When PtNi3GeSi3 [Pm] (-3% uniaxial strain along [001]) is calculated with DFT (r2SCAN), the calculated band-gap energy is 0.00 eV.
We ran r²SCAN+D3(BJ) on Ga₂In₄P₃As₃ [#8] (strained +1.8% in shear between [001] and [010]) and found that its calculated band-gap energy is 0.61 eV.